{"formula": "Ga2Ir4Ca4SiGe", "sg": "#107", "xc": "HSE12", "density of states within about 0.4 eV of the Fermi level [states/eV per atom]": 0.319}
{"formula": "Sn4Ge3Si5", "sg": "#6", "case": "neutral interstitial Si (Si_i), 24-atom cell, from the pure elements", "xc": "rev-vdW-DF2", "remark": "doubtful: it includes the strain energy of another functional's geometry", "formation energy [eV]": 2.50}
{"formula": "palladium tin sulfide PdSnS4", "sg": "#12", "xc": "optB88-vdW", "computed widest gap near the Fermi level [eV]": 0.574, "computed gap between filled and empty levels [eV]": 0.574}
{"formula": "potassium chromium oxide K2Cr3O10", "sg": "#14", "xc": "hybrid DFT (HSE06)", "computed widest gap near the Fermi level [eV]": 3.397, "computed gap between filled and empty levels [eV]": 3.397}
{"formula": "Rb2NaIrCl6", "sg": "P-3m1", "xc": "DFT (PBEsol)", "lowest optical phonon at the zone centre (negative if imaginary) [cm⁻¹]": 37.83}
{"formula": "IrRhCoAl3 intermetallic", "sg": "#99", "case": "(110) slab, 8.3 Å film", "xc": "HSEsol", "remark": "doubtful", "work function [eV]": 4.94}
{"formula": "Sc5InAl2 intermetallic", "sg": "#140", "case": "Lu dopant on a Sc site (LuSc) (6-fold site), 1 in 20", "xc": "MS0", "density of states within about 0.4 eV of the Fermi level [states/eV per atom]": 0.891}
{"formula": "BaTa2O6", "sg": "C2/m", "case": "Mo substituting for Ta, 1 in 12", "xc": "DFT (r2SCAN)", "remark": "doubtful", "computed widest gap near the Fermi level [eV]": 2.406, "observed": "undoped BaTa2O6 (orthorhombic): band gap = 4.1 eV"}
{"formula": "tantalum niobium titanium carbide Ta2Nb2TiC5", "sg": "#160", "case": "Hf dopant on a Nb site (HfNb) (site 2 of 2), 1 in 8", "xc": "DFT (r2SCAN)", "substitution energy [eV]": -0.83}
{"formula": "lead oxide PbO", "sg": "#186", "case": "2D sheet, 2 layers", "xc": "HISS", "remark": "doubtful", "electron affinity [eV]": 2.08}
{"formula": "LiNbO3-type ZnTiO3", "sg": "R3c", "case": "Ni substituting for Ti, 1 in 8", "xc": "hybrid DFT (HSE06)", "lattice constant a [Å]": 5.064, "lattice constant c [Å]": 13.60, "mean distance from the doped site to its 3 nearest neighbours [Å]": 1.861, "change in volume per atom [%]": -1.547}
{"formula": "V3B2", "sg": "P4/mbm", "case": "As substituting for V (12-fold site), 1 in 18", "xc": "hybrid DFT (HSE06)", "substitution energy [eV]": 1.85}